Simulation summary

fluorite-type PtGa2 [Fm-3m], (110) top surface, current along [1-10], single crystal with fully diffuse surfaces
functional: r2SCAN + a Boltzmann size-effect model
remark: not checked against measurements; its bulk resistivity comes from a calculation that missed its lab check
film resistivity ρ at t = 5 nm, T = 295 K: 15.7 micro-ohm cm
film resistivity ρ at t = 10 nm, T = 295 K: 13.3 micro-ohm cm
film resistivity ρ at t = 20 nm, T = 295 K: 12.0 micro-ohm cm

electron-impact ion-pair formation from gas-phase Fe(OH) giving Fe⁺ + OH⁻
functional: B2GP-PLYP-D3(BJ)//ωB97X-D3(BJ)
remark: not checked against measurements; a ground state's spin is unsure
0 K thermochemical limit for the reaction: 9.39 eV

SiO2 (amorphous, surface OH: 4.1 nm⁻²), band of the O-H stretch of OH bonded to Si (one mode per cell) at the reacting site after the step O-H* + O-SiMe2(NMe2)* → (O)2SiMe2* + HNMe2 (earlier: SiMe2(NMe2)2 binds at O-H and loses NMe2 as HNMe2), slab model with a cell area of 1.5 nm²
functional: rev-vdW-DF2
remark: not checked against measurements; one small patch, and a learned potential made the glass; the product may have lower forms
integrated IR absorption intensity per cell, polarised along the surface normal: 34 km/mol

a vacancy of W in free-standing monolayer WSi2N4
functional: r2SCAN+rVV10
remark: a further charge may be stable
thermodynamically stable charge state with the Fermi level at mid-gap: -1 e

gas-phase dissociative ionization e⁻ + Si(NEtMe)(OMe)3 → Si(OMe)3 + NEtMe⁺ (rearranged) + 2 e⁻
functional: ωB97M-V//ωB97X-D3(BJ)
remark: not checked against measurements
0 K thermochemical limit for the reaction: 9.63 eV

4H-SiC [P63mc], Ge on C's site, 4H polytype, hexagonal (h) C site, charge +2, 2 unpaired electrons, no free-carrier scattering, 1e20 defects/cm³
functional: HSE06 (partly with r2SCAN force constants) + T-matrix and Boltzmann transport
remark: the same calculation in r2SCAN missed its lab check on dopants that give free carriers; the defect's scattering is probably a little low; leaves out scattering by the defect's spin or reorientation; rough, as its electronic state depends on the k-points; the force constants are rough
defect contribution to the mean phonon scattering rate at 2 THz: 440 ns⁻¹
defect contribution to the mean phonon scattering rate at 3 THz: 120 ns⁻¹
defect contribution to the mean phonon scattering rate at 4 THz: 220 ns⁻¹
defect contribution to the mean phonon scattering rate at 6 THz: 240 ns⁻¹
defect contribution to the mean phonon scattering rate at 8 THz: 190 ns⁻¹
defect contribution to the mean phonon scattering rate at 12 THz: 150 ns⁻¹

monoclinic HfO2 [P2_1/c], defect pair of carbon replacing oxygen and lutetium replacing hafnium (C_{O}–Lu_{Hf}), charge +2, at a 3-fold site of O, C1 symmetry, local vibrational mode: the highest of 2, mainly a stretch of O-C
functional: RPBE at r2SCAN's lattice
remark: its lab check passed, but had no case like this
vibrational frequency in the harmonic approximation: 1055 1/cm

interstitial O2 in an amorphous In–Ga–Zn oxide with atomic ratio In:Ga:Zn = 1:1:4, void-edge site that at charge 0 holds triplet O2 bound end-on to Zn, O–Zn = 2.44 Å, distal O not bonded to a metal, Fermi energy at the conduction band bottom, O2 gas as reference
functional: HSE06 (relaxed in HSE06)
remark: a learned potential made the glass; not checked against measurements, and a related check on crystals missed; without dispersion; one site in one model
formation energy in charge state 0: 1.07 eV
formation energy in charge state -1: 0.01 eV
formation energy in charge state -2: -0.36 eV